Computed values

r²SCAN-D4//ωB97X-D3(BJ) run on gas-phase dissociation CuCp(C2Me2) → CuCp + MeC≡CMe, C2Me2: 2-butyne (remark: not checked against measurements) finished: bond dissociation energy at 0 K = 2.14 eV
r²SCAN+rVV10 run on fluorinated (111) facet of bixbyite In2O3 carrying 3.4 F per square nanometre, ligand transfer F* + SOCl2 → Cl* + SOFCl, which hands Cl to a top In atom (originally bonded to 3 O and 3 F), simulation cell with a 1.78 nm² cross-section parallel to the surface finished: zero-point correction to the activation barrier (from the adsorbed state) = 0.00 eV, zero-point correction to the transition-state energy (relative to the separated reactants) = 0.03 eV, zero-point correction to the adsorption energy before reaction = 0.03 eV
ωB97X-D3(BJ) run on gaseous SeHCl⁻, doublet, anion of: chlorohydridoselenium finished: zero-point energy = 0.190 eV
rev-vdW-DF2//r²SCAN+rVV10 run on CF4 adsorbed on a bare GaN(10-10) slab, adsorbed without dissociation, 1.01/nm² (remark: not checked against measurements) finished: adsorption energy (negative if bound) = -0.20 eV
r²SCAN+rVV10 run on a free-standing (112) film of 8 cation layers cut from tetragonal (P42/nmc) HfO2, indexed on a 3.6 × 3.6 × 5.2 Å cell, with 2 × (O replaced by 2 F) on each face per 36 Å² cell (remark: not checked against measurements; it may have no barrier to the lower form; only metastable) finished: surface stress along the cell's 5.04 Å edge (positive if tensile) = -1.26 N/m, surface stress perpendicular to the cell's 5.04 Å edge (positive if tensile) = -0.55 N/m, magnitude of the shear surface stress along the cell's 5.04 Å edge = 0.26 N/m
LAK run on NiHfP in Pnma, at the r2SCAN equilibrium geometry, lattice constants ordered b < a < c finished: ballistic conductance per area (across the (001) plane) = 0.335 ×10¹⁵ S/m², ballistic conductance per area (across the (100) plane) = 0.439 ×10¹⁵ S/m², ballistic conductance per area (across the (010) plane) = 0.297 ×10¹⁵ S/m², ballistic conductance per area (across the (110) plane) = 0.339 ×10¹⁵ S/m², ballistic conductance per area (across the (101) plane) = 0.410 ×10¹⁵ S/m², ballistic conductance per area (across the (011) plane) = 0.310 ×10¹⁵ S/m²
RPBE + defect scattering theory run on RhSi in Pnma, off-center O on the Rh site (remark: not checked against measurements; only the initial slope, as a whole at.% may add far less) finished: residual resistivity in the dilute limit (averaged over directions) = 164 μΩ cm per at.%
PBEsol on rescaled r²SCAN geometries run on an extra O atom in amorphous TiSi, mean over cells, most stable site half filled in equilibrium with ideal triplet O2 gas (remark: not checked against measurements; a site's energy may be too low, if the glass itself settled; a most stable site has a host atom moved to another place, and a lower one may have been missed; a learned potential made the glass) finished: log10 of the gas pressure in bar (25 °C) = -123.1, log10 of the gas pressure in bar (100 °C) = -96.5, log10 of the gas pressure in bar (400 °C) = -49.3